Simulation summary

amorphous WO3, reaction W-O + HBr → W-Br + H-O of one molecule with one W-O bond, at one 1.7 Å bond picked for a low transition state, with the attacked W bonded to 5 O, and the leaving O to 1 W, in the product by r²SCAN+rVV10 (remark: a learned potential made the glass; other bonds change too; its cells are open ones, with large voids; the attacked bond doesn't fully break) -> distance from the attacked W to the leaving O 1.84 Å, distance from the attacked W to the molecule's Br 2.60 Å, distance from the molecule's Br to the transferred H 4.01 Å, distance from the leaving O to the transferred H 0.99 Å